Computed values

DFT-r2SCAN run on GeRh5 (No. 12), +1.5% biaxial strain parallel to (001) finished: unit cell dimension a = 4.737 Å, unit-cell parameter b = 8.243 Å, c lattice constant = 4.601 Å, calculated density = 11.54 g/cm3, mean nearest-neighbor separation = 2.671 Å, minimum first-shell coordination distance d_min of Ge = 2.664 Å
DFT (LDA) run on PtS4Ta3Te4 (No. 160) finished: computed VBM–CBM gap = 0.00 eV
PET-OMAD-S (machine-learned potential) run on IrPdPt2Si4 (No. 6), uniaxial [001] strain of -0.8% finished: average volume per atom = 14.5 Å^3/atom
DFT-r2SCAN run on Cu2Ga10MoW3 (No. 123) finished: density of states within about 0.4 eV of the Fermi energy = 0.168 states/eV per atom